DFT results

VCoSi [Pnma] was studied in r2SCAN meta-GGA, where its energy of the cheapest swap of two unlike atoms equals 2.14 eV.
Within r2SCAN meta-GGA, Ca2Mn2As2O [C2/m] is found to have an energy of the cheapest swap of two unlike atoms of 2.24 eV.